Calculated properties

PbCrSiO5 (space group P-1) by r2SCAN+U → volumetric mass density 6.47 g/cm3, decomposition energy ΔEd (compound minus competing phases) 63 meV atom⁻¹, electronic DOS g(EF) 0.14 per eV per atom
TcO(SO4)·H2O (space group No. 5) by r²SCAN → formation energy -1.3 eV/atom
CsCu2VS4 (space group No. 40) by PBE → magnetic moment 0.0 μB/atom
Na2OsNbO6 (space group R-3) by r²SCAN → formation energy -2.1 eV/atom
MnThF6 (space group No. 65) by r²SCAN → formation energy -3.8 eV/atom
CrOsO4 (space group No. 113) by r2SCAN+U → magnetic moment 0.0 μB/atom
CuMnF4 (space group No. 140) by r2SCAN+rVV10 → formation energy -2.4 eV/atom
K4Li2Y3H10 (space group No. 139) by PBE → volumetric mass density 2.03 g/cm3, decomposition energy ΔEd (compound minus competing phases) 44 meV atom⁻¹, cohesive energy 2.63 eV/atom, electronic DOS g(EF) 0.19 per eV per atom